Simulation summary

According to HSE12s, In₃Sc₆PN₂ (C2/m, monoclinic) has a density of states within about 0.4 eV of the Fermi level of 0.331 states/eV per atom. According to LDA, Pd2InF8 (C2/m) (-1% uniaxial strain along [010]) has a density of states within about 0.4 eV of the Fermi level of 0.259 states/eV per atom, an energy relative to the unstrained cell of 0.358 meV/atom and a uniaxial stress, positive in tension of -0.988 GPa. According to PBEsol, CrV (C2/c, monoclinic) has a density of states within about 0.4 eV of the Fermi level of 0.884 states/eV per atom. According to HSE12s, Ru₂MnTa (P4/mmm, tetragonal) has a density of states within about 0.4 eV of the Fermi level of 0.374 states/eV per atom, a spin polarisation near the Fermi level of 61.10 % and a largest spin moment on one atom of 4.325 μB. According to HISS, TiTe3 (P21/m) has a density of states within about 0.4 eV of the Fermi level of 0.239 states/eV per atom. At the r²SCAN+SOC level, Ta₃Te₄ (P6₃/m, hexagonal) shows a density of states within about 0.4 eV of the Fermi level of 0.372 states/eV per atom. At the optB86b-vdW level, CuMg3Zn2 (Amm2) shows a density of states within about 0.4 eV of the Fermi level of 0.322 states/eV per atom. At the HISS+SOC level, TaHfVC₃ (P-3m1, trigonal) shows a density of states within about 0.4 eV of the Fermi level of 0.219 states/eV per atom. At the r²SCAN+SOC level, Pd₄Ru₂Sc₃Zr₃ (I4/mmm, tetragonal) (-1.6% biaxial strain in the (110) plane) shows a density of states within about 0.4 eV of the Fermi level of 0.640 states/eV per atom, an energy relative to the unstrained cell of 7.416 meV/atom and a mean in-plane stress, positive in tension of -4.123 GPa. According to HSE06, Al₈HfY₃ (P3m1, trigonal) (on the lattice of Sc3HfAl8) has a density of states within about 0.4 eV of the Fermi level of 0.378 states/eV per atom. According to r²SCAN, LaRh2PdB (P4/mmm) has a density of states within about 0.4 eV of the Fermi level of 0.219 states/eV per atom and a highest zone-centre vibration of the computed cell of 575.8 cm⁻¹. At the LDA level, AgCuTi₄Zr₆ (I4/mmm, tetragonal) shows a density of states within about 0.4 eV of the Fermi level of 1.198 states/eV per atom. At the WC level, PtW (Pmma, orthorhombic) shows a density of states within about 0.4 eV of the Fermi level of 0.618 states/eV per atom. According to r²SCAN, Pt₂Ta₂HfS₁₀ (C2/m, monoclinic) (+0.75% biaxial strain in the (100) plane) has a density of states within about 0.4 eV of the Fermi level of 0.301 states/eV per atom. At the r²SCAN level, ZnAlCu₂Mg₈ (P422, tetragonal) (+1% uniaxial strain along [001], other dimensions held) shows a density of states within about 0.4 eV of the Fermi level of 0.341 states/eV per atom, an energy relative to the unstrained cell of 0.685 meV/atom and a uniaxial stress, positive in tension of 1.109 GPa. At the vdW-DF-cx level, ordered Ta₀.₂Nb₀.₈ (I4/m, tetragonal) shows a density of states within about 0.4 eV of the Fermi level of 1.419 states/eV per atom. At the r²SCAN level, tetragonal GeAs shows a density of states within about 0.4 eV of the Fermi level of 0.245 states/eV per atom and a highest zone-centre vibration of the computed cell of 240.3 cm⁻¹. According to vdW-DF-C09, CuZn₃O₄ (Pm-3m, cubic) has a density of states within about 0.4 eV of the Fermi level of 0.183 states/eV per atom and a highest zone-centre vibration of the computed cell of 475.0 cm⁻¹. At the LDA level, B₅N₃P₂ (Cm, monoclinic) shows a density of states within about 0.4 eV of the Fermi level of 0.138 states/eV per atom. At the HSE06 level, GaIn₃NP₂As (Pm, monoclinic) shows a density of states within about 0.4 eV of the Fermi level of 0.023 states/eV per atom and an energy of mixing from In4NP2As and Ga4NP2As in the Pmm2 structure of 0.782 meV/atom. According to r²SCAN+SOC, ordered InP₀.₂₅As₀.₂₅Sb₀.₅ (Cm, monoclinic) has a density of states within about 0.4 eV of the Fermi level of 0.042 states/eV per atom. According to r²SCAN, Sn₄GaZnMn₆ (P6/mmm, hexagonal) has a density of states within about 0.4 eV of the Fermi level of 0.580 states/eV per atom, a spin polarisation near the Fermi level of -45.43 % and a largest spin moment on one atom of 3.582 μB. At the r²SCAN+D3(BJ)-ATM level, TiTaS (P4/nmm) shows a density of states within about 0.4 eV of the Fermi level of 0.504 states/eV per atom. According to r²SCAN, VTiS₄ (P2/m, monoclinic) has a density of states within about 0.4 eV of the Fermi level of 0.381 states/eV per atom, a spin polarisation near the Fermi level of 74.01 % and a largest spin moment on one atom of 1.174 μB.